Simulation summary

[RPBE//r2SCAN+rVV10] clean silicon (001) 2×1 surface under an equibiaxial in-plane strain of −1.5%, reaction Ga (adatom) + Si (top layer) → Ga (top layer) + Si (adatom) (incorporation of an adatom), 2.29 nm² slab cell (remark: not checked against measurements): incorporation energy (negative if favorable) = 0.37 eV
[RPBE//r2SCAN+rVV10] clean GaP(110) surface, reaction Si (adatom) + Ga (top layer) → Si (top layer) + Ga (adatom) (incorporation of an adatom), periodic cell with a 1.25 nm² cross section (remark: not checked against measurements): incorporation energy (negative if favourable) = -1.12 eV